Calculated properties

Q: What does RPBE//rev-vdW-DF2 give for the reaction N2H4* → 2 NH2* on Ru(0001) precovered with 1.3 (EtCp) per nm² (surface cell area 1.59 nm²)?
A: The activation barrier from the adsorbed reactant is 0.45 eV and the reverse activation barrier from the separately adsorbed products is 2.53 eV.

Q: What does RPBE//rev-vdW-DF2 give for the dissociation of adsorbed N₂ into 2 N adatoms on Mo(110) with CN preadsorbed at 5.3 nm⁻² (surface cell area 1.12 nm²) (remark: the layer rearranges into a higher form than its reference, and a lower one may exist; the reactant is unbound in this method, so this means little)?
A: The activation barrier from the adsorbed reactant is 0.79 eV.